DFT results

| Crystal | Space group | System | Method | Remark | Specific surface energy [J m-2] |
|---|---|---|---|---|---|
| Ca2MgS3 | P-3m1, no. 164 | (10-10) facet, 10.1 Å thick film | PBEsol | - | 1.16 |
| NiCu4 | I4/m, no. 87 | (110) facet, 4.0 Å thick film | EAM (force field) | - | 2.47 |
| In4GaAsSb4 | I-4m2, no. 119 | (100) facet, 6.7 Å thick film | SevenNet-l3i5 (machine-learned potential) | - | 0.34 |
| Ag4TeO5 | I4/m, no. 87 | (001) facet, 7.8 Å thick film | PET-OMAD-S (machine-learned potential) | - | 0.52 |
| YFeF6 | Fm-3m, no. 225 | (001) facet, 8.2 Å thick film | r²SCAN+rVV10 | - | 0.64 |
| SrSiV2O8 | P-3, no. 147 | (10-10) facet, 4.6 Å thick film | HSE06 | - | 0.81 |
| Zr2Sn | I4/mmm, no. 139 | (100) facet, 9.3 Å thick film | PET-MAD-S 1.6 (machine-learned potential) | - | 1.89 |
| YTiIr2Al | I-4m2, no. 119 | (100) facet, 8.0 Å thick film | HSE06 | doubtful: it includes the strain energy of another functional's geometry | 1.72 |
| Cd3Se2Te | Imm2, no. 44 | (100) facet, 13.2 Å thick film | PBEsol | - | 0.30 |
| Zr2Pt2Ga | C2/c | (010) surface, 11.2 Å film | HSE06 | doubtful: it includes the strain energy of another functional's geometry | 1.84 |
| magnesium tetraboride | Pnma, no. 62 | (001) facet, 7.4 Å thick film | PET-MAD-S 1.6 (machine-learned potential) | - | 2.28 |
| Ru5Ni | R32, no. 155 | (10-10) facet, 6.6 Å thick film | BEEF-vdW | doubtful: it includes the strain energy of another functional's geometry | 3.09 |